Computed values

## cubic gallium phosphide, Kᵢ
r2SCAN with HSE06 band edges results
remark: the carriers may be the host's own; a lower state may be missing; a further charge may be stable
only stable charge state: 1 e

## Zn2SnO4 (P4122), Cd on Zn's site, on the 4c site with 4 O neighbours at a mean 1.99 Å
r2SCAN with HSE06 band edges results
only stable charge state: 0.00 e